At the r2SCAN-L level, Ag4SeS3 [Pm] (remark: doubtful: the cell and its end members may not have kept one structure) shows a mixing energy relative to AgSe and AgS in the C2/m structure of 3.658 meV/atom.